Simulation summary

Au1 F6 Hf1 [Fm-3m] by r2SCAN meta-GGA (remark: doubtful) => V/N 19.0 A^3/atom
Al1 Au6 Ga2 Sr3 Zn3 [F222] by PET-OMAD-S (machine-learned potential) => V/N 21.0 A^3/atom